{"formula": "Y₂MgRh₃Ge₄", "sg": "P4̄m2, #115", "xc": "r2SCAN", "intensity reflection coefficient at 450 nm [%]": 41, "intensity reflection coefficient at 550 nm [%]": 42, "intensity reflection coefficient at 633 nm [%]": 53, "intensity reflection coefficient at 650 nm [%]": 54}
{"formula": "MgVP2O7", "sg": "P21/c", "xc": "r2SCAN+U shifted to the HSE06 gap", "zero-frequency electronic refractive index": 1.66, "electronic contribution to the dielectric constant": 2.77, "RI at 589 nm": 1.68, "birefringence in the long-wavelength limit": 0.015, "refractive-index anisotropy at 589 nm": 0.015, "νd": 68}
{"formula": "Ce₆CoBr₁₀", "sg": "P1̄, #2", "xc": "r2SCAN+rVV10", "n(Br 4p) per atom summed over filled states": 5.3, "centroid of the occupied Br 4p PDOS (E_VBM = 0) [eV]": -4.99}
{"formula": "Ba₅Ge₂Si", "sg": "I4/mcm, #140", "xc": "r2SCAN", "plasma frequency ωp [eV]": 1.33, "root-mean-square Fermi velocity [×10⁵ m/s]": 2.74, "figure of merit ρ0λ [×10⁻¹⁶ Ω m²]": 89.0, "lowest plasma frequency ωp [eV]": 0.84, "largest intraband plasma frequency [eV]": 1.52, "ρ0λ along the best axis [×10⁻¹⁶ Ω m²]": 71.2}